Simulation summary

BiO2 (I4/m); DFT (r2SCAN); ρλ figure of merit along the worst transport axis: 69.4 ×10⁻¹⁶ Ω m²
Ag3Sc3NpS8 (R-3m, rhombohedral); DFT (r2SCAN); atomic volume: 20.9 Å³ per atom
AuNb4Te8 (R-3m); r2SCAN+rVV10; NN Nb–Te separation: 2.80 angstrom; NN Au–Te separation: 2.91 angstrom
YNi4Cd (F-43m, cubic); DFT (r2SCAN); orbital-resolved DOS at E_F for Y 4d (eV⁻¹ per Y atom): 0.16; orbital-resolved DOS at E_F for Ni 3d (eV⁻¹ per Ni atom): 0.59; orbital-resolved DOS at E_F for Cd 4d (eV⁻¹ per Cd atom): 0.004
Te4O9 (R-3, rhombohedral); r2SCAN+rVV10; Te 5s orbital occupancy per atom: 1.2; centroid of the occupied Te 5s PDOS (E_VBM = 0): -8.11 eV; Te 5p orbital occupancy per atom: 1.7; centroid of the occupied Te 5p PDOS (E_VBM = 0): -4.54 eV; O 2p orbital occupancy per atom: 5.0; centroid of the occupied O 2p PDOS (E_VBM = 0): -2.64 eV
1T-MoS2 (P-3m1); r2SCAN+rVV10; spectral width of the hyperbolic regime: 0.00 eV; mean imaginary part of the interband dielectric function from 800 to 2500 nm: 28
V2Rh3In (P4/mmm); DFT (r2SCAN); K_0: 204 GPa
KMoO2(AsO4) (Pnma); DFT (r2SCAN); ΔE_hull: 0.0 meV per atom; cohesive energy (E_coh): 4.82 eV/atom; D_calc: 4.08 g/cm3
AlGeTe3 (P-31m, trigonal); r2SCAN + SOC; spin splitting of the valence band: 0.00 meV; coefficient α of the SOC-induced valence-band spin splitting: 0.00 eV Å; conduction-electron spin splitting: 0.00 meV; k-linear conduction-band spin-splitting coefficient: 0.00 eV Å
HgUCl4 (C2/c); r2SCAN+rVV10; μ_0M: 0.12 T
Zn2MnS3 (Cc, monoclinic); DFT (r2SCAN); ΔE_f: -1.01 eV/atom
K3LiU2Te6 (C2/m, monoclinic); r2SCAN+rVV10; ⟨V_Bader⟩(K): 22.4 Å^3; ⟨V_Bader⟩(Li): 4.6 Å^3; ⟨V_Bader⟩(U): 22.9 Å^3; ⟨V_Bader⟩(Te): 50.6 Å^3
SrGeVO5 (C2/c, monoclinic); r2SCAN+U shifted to the HSE06 gap; refractive index n at 589 nm for polarisation normal to (100): 1.98; n (E ∥ b, λ = 589 nm): 2.00; refractive index for 589 nm light polarised parallel to the c-axis: 2.37
Pt3Ag7 (C2/m, monoclinic); DFT (r2SCAN); ρλ figure of merit along the worst transport axis: 14.8 ×10⁻¹⁶ Ω m²
Ag8GaAl4 (Amm2, orthorhombic); DFT (r2SCAN); color coordinate L*: 85; CIELAB a*: 2; b*: -1; colour coordinate C* (CIELAB): 2
cubic CsPbBr3 (Pm-3m, cubic); r2SCAN+rVV10; ΔE_hull: 36 meV per atom; cohesive energy (E_coh): 3.12 eV/atom; D_calc: 4.73 g/cm3; E_form (SOC): -1.400 eV/atom; vs measured: CsPbBr3 (orthorhombic, Pnma): density = 4.87 g/cm³ (300 K)
Ti2Fe2CoRhGa2 (P-4m2, tetragonal); DFT (r2SCAN); magnitude of e²qQ/h at the Co site: 5.83 MHz; Co NQR frequency ν_NQR (highest line): 1.25 MHz; electric field gradient (EFG) V_zz at rhodium nuclei: 0.80 ×10²¹ V/m²; η_Q(Rh): 0.18; electric field gradient (EFG) V_zz at gallium nuclei: -0.64 ×10²¹ V/m²; η_Q(Ga): 0.93
Rb3UNp2Se6 (C2/m, monoclinic); r2SCAN+rVV10; electron effective mass m_e* at 3° from a: 0.28 m_e; conduction-band effective mass along b: 0.42 m_e; m_e* at 3° from the ab-plane normal: 0.75 m_e
Cs3Sn2Cl7 (I4/mmm); r2SCAN+rVV10; NN Sn–Cl separation: 2.76 angstrom; NN Cs–Cl separation: 3.39 angstrom
HfMnFeAl (F-43m, cubic); DFT (r2SCAN); DOS(E_F): 0.29 per eV per atom
Ba2ScGeO6 (Fm-3m, cubic); DFT (r2SCAN); elastic constant C11: 257 GPa; elastic constant C12: 103 GPa; elastic constant C44: 84.1 GPa
AgBi3S5 (C2/m, monoclinic); r2SCAN shifted to the HSE06 gap; refractive index for 589 nm light polarised parallel to the c-axis: 4.19; refractive index n at 589 nm for polarisation normal to (100): 4.41; n (E ∥ b, λ = 589 nm): 4.70
Y5V2O12 (C2/m); r2SCAN+U; Curie–Weiss θ: 607 K
NaY3SiS7 (P63); hybrid DFT (HSE06); calculated band-gap energy: 3.17 eV
Sn4PSe3 (I4/mmm, tetragonal); r2SCAN+rVV10; DOS at E_F with SOC: 0.36 per eV per atom
La2Au4ZnBi (P-3m1, trigonal); DFT (r2SCAN); La 5d orbital occupancy per atom: 2.3; La 5d-band center vs. E_F (occupied states): -2.70 eV; La 4f orbital occupancy per atom: 0.2; La 4f-band center vs. E_F (occupied states): -2.42 eV; Au 5d orbital occupancy per atom: 9.6; Au 5d-band center vs. E_F (occupied states): -4.62 eV
Y6TeSe2S3 (C2/m, monoclinic); DFT (r2SCAN); reflectivity at 450 nm: 28 %; reflectivity at 550 nm: 53 %; reflectivity at 633 nm: 62 %; reflectivity at 650 nm: 63 %
Ni3IrB2 (C2/m, monoclinic); DFT (r2SCAN); NN Ni–B separation: 1.97 angstrom; NN Ir–B separation: 2.07 angstrom
NbNi4 (Imma, orthorhombic); DFT (r2SCAN); real part of the dielectric function at 633 nm: 3.3; imaginary relative permittivity (2nk) at 633 nm: 47
La3Mg2Ni4 (C2/m, monoclinic); DFT (r2SCAN); bare conduction-electron plasma energy E_p: 2.48 eV; minimum unscreened plasma energy over polarizations: 1.91 eV; ħω of the lowest plasmon: 11.47 eV; plasmonic quality factor −ε_1/ε_2 at 633 nm: 0.19; solar absorptance α_s (opaque): 39 %; luminous transmittance T_lum for a 10 nm thin film: 24 %
C7H7CuNO6 (C2/c); r2SCAN+rVV10; shear modulus μ: 19.4 GPa; Young's modulus of elasticity: 49.5 GPa; ν: 0.28; D_calc: 2.24 g/cm3; B: 25.4 GPa; A^U: 4.9
La3C2Br3 (C2221); r2SCAN+rVV10; average QTAIM charge of La: 1.65 e; average QTAIM charge of C: -1.33 e; average QTAIM charge of Br: -0.77 e